[r²SCAN+rVV10] α-cristobalite SiO2(101) surface with 4.9 single silanol groups per nm², band of the rock of CH3 bonded to N (mixed with the antisymmetric N-C stretch of CH3 bonded to N; the 3rd highest in wavenumber of 3 such; 6 modes per cell) at the reacting site after the step O-H* + HfCp(NMe2)3 → O-Hf(NMe2)3* + CpH, cell area 1.6 nm² (remark: not checked against measurements; the product may have lower forms): out-of-plane IR intensity per cell = 11 km/mol